Calculated properties

- Ca₂Te₃Y (#164): MACE-MPA-0 (machine-learned potential) V/N 31.3 Å³/atom
- KLuTe₂ (#194): PBEsol formation energy -1.31 eV per atom
- Zn2Hg2SeTe3 (Cm): HSE06 computed bandgap energy 0.34 eV
- InPd (#12): HSE06 computed bandgap energy 0.00 eV [lab value: InPd (B2, Pm-3m): band gap 0 eV (a metal, no gap)]
- CaYSe2 (Fd-3m): PET-OMat-S (machine-learned potential) compression modulus 59 GPa
- C₁₀H₆Cl₆N₂O₂ (#2): HSE06+D3(BJ) (remark: doubtful: it includes the strain energy of another functional's geometry) formation energy -0.25 eV per atom
- Al₂As₅B₂Ga (#160): GW (G₀W₀@r2SCAN) computed bandgap energy 1.05 eV
- zirconium monophosphide (#194), at the lattice parameters of NpP: HSE06 near-Fermi-level density of states (DOS, window half-width ≈ 0.2 eV) 0.333 states/eV per atom, ⟨v_F⟩ 4.243 10⁵ m/s
- GeSi₃Sn₄ (#8): LAK (remark: doubtful: it includes the strain energy of another functional's geometry) formation energy 0.19 eV per atom
- indium orthovanadate (#88), [100]–[001] shear strain: +1.5%: r2SCAN (remark: doubtful) orientationally averaged effective hole mass (harmonic average) 1.893 m0
- auric chloride (#14), under 8 GPa pressure: evGW0@PBEsol computed bandgap energy 2.27 eV
- HgPbSe₂ (#156): PET-OMAD-S (machine-learned potential) G_H 12.64 GPa, Young's modulus (Voigt–Reuss–Hill average) 34.59 GPa, elastic stiffness coefficient c11 66.21 GPa, elastic stiffness coefficient c12 31.94 GPa, elastic stiffness coefficient c13 31.79 GPa, elastic stiffness coefficient c33 68.80 GPa
- CuMnSc₂Si₄ (#38), at the lattice parameters of Sc₂MnCuGa₄: PBEsol mean nearest-neighbor separation 2.526 Å, mean distance between the silicon site and the 12 closest atoms 2.833 Å
- CuGeTm (#186), ε_[112̄0] = +2.4%, uniaxial: HSE06 computed bandgap energy 0.00 eV
- BaCuSO (Pmmm): r2SCAN distance from S to its farthest first-shell neighbor 2.182 Å
- CrNi3 (P63/mmc): MACE-MPA-0 (machine-learned potential) (remark: not the ground state; without LO-TO splitting) maximum zone-center phonon frequency (no LO-TO splitting) 265 cm^-1
- Au₄V (#12), [010]–[100] shear strain: +2.4%: PBEsol+DMFT computed bandgap energy 0.00 eV
- HfPtSe₆Sn (#156), at the lattice parameters of TiSnPtSe₆: HSE03 computed bandgap energy 0.38 eV
- HfIr₂Sc (#221): MS-B86bl near-Fermi-level density of states (DOS, window half-width ≈ 0.4 eV) 0.686 states/eV per atom
- C4H12Si (Pnma), at 4 GPa: rVV10 V/N 7.2 Å³/atom
- CuGa₂LaPt₄ (#12), +0.75% biaxial strain parallel to (001): PBEsol (remark: doubtful: it relaxed to a cell whose proportions differ from the given one's by over 8%) near-Fermi-level density of states (DOS, window half-width ≈ 0.2 eV) 0.438 states/eV per atom, E_strain 1.532 meV/atom, mean in-plane stress (negative in compression) 2.056 GPa
- Br₃FH₂Sc₂ (#156), [112̄0]–[0001] shear strain: +6.75%: evGW@r2SCAN computed bandgap energy 5.78 eV
- half-Heusler TiPtGe (F-43m), +3.6% shear strain between [001] and [110]: LDA (remark: doubtful) m_e* 0.53 m0
- wurtzite cadmium monosulfide (#186), +2% biaxial strain parallel to (101̄0): HSE06@PBE computed minimum direct band gap 1.963 eV [lab value: unstrained CdS (P63mc): band gap 2.4 eV (bulk)]